Calculated properties

crystal, functional, remark, molar reaction enthalpy ΔrH at T = 298 K [kJ mol⁻¹], ΔG of reaction at 100 °C and 1 bar [kJ mol⁻¹], ΔG of reaction at 200 °C and 1 bar [kJ mol⁻¹], ΔG of reaction at 300 °C and 1 bar [kJ mol⁻¹], ΔG of reaction at 400 °C and 1 bar [kJ mol⁻¹]
gas-phase ligand-exchange reaction MoCl4 + Si2H6 → MoHCl3 + SiH3SiH2Cl, ωB97M-V//ωB97X-D3(BJ), not checked against measurements, 12.3, 1.6, -1.6, -4.8, -8.0